First-principles data

MACE-MPA-0 (machine-learned potential) gives C6Hf5Zr [No. 12] a lowest optical phonon at the zone centre (negative if imaginary) of 138.7 cm⁻¹.
PBE+D3(BJ) gives AsBiGa2 [No. 115] ((110) in-plane biaxial strain of -2.25%) a lowest optical phonon at the zone centre (negative if imaginary) of 34.46 cm⁻¹.
MACE-MPA-0 (machine-learned potential) predicts that Ge2TaV [No. 166] has a lowest optical phonon at the zone centre (negative if imaginary) of 115.1 cm⁻¹.
SevenNet-0 (machine-learned potential) gives CO8SiSn2 [No. 65] a lowest optical phonon at the zone centre (negative if imaginary) of -96.52 cm⁻¹.
PBEsol predicts that alpha-Ti [P63/mmc] (+5.4% shear strain between [0001] and [1-100]) has a lowest optical phonon at the zone centre (negative if imaginary) of 122.7 cm⁻¹.
MEAM (force field) gives L12 Cu3Pd ((001) in-plane biaxial strain of -2%) a lowest optical phonon at the zone centre (negative if imaginary) of 118.2 cm⁻¹.
SevenNet-l3i5 (machine-learned potential) gives Sr2RuNbO6 [I4/m] a lowest optical phonon at the zone centre (negative if imaginary) of -34.13 cm⁻¹.
PBEsol gives rock salt indium(III) arsenide (biaxially strained by +1.6% in the (111) plane, cell otherwise fixed) a lowest optical phonon at the zone centre (negative if imaginary) of 107.9 cm⁻¹.